Computed values

[optB88-vdW//rev-vdW-DF2] loss of one Cl atom from adsorbed SiCl3F to the surface, forming SiCl2F* and Cl*, on Si-terminated NbSi2(10-12) (remark: the same calculation in rev-vdW-DF2 missed its lab check): activation barrier from the adsorbed reactant = 0.57 eV, energy of the transition state relative to the gas-phase reactant = 0.08 eV
[r2SCAN+rVV10] Mo-site Zr paired with a neighbouring Te vacancy in free-standing ML 2H-MoTe2 (remark: not checked against measurements): binding energy (positive if they attract) (between neutral defects) = 0.30 eV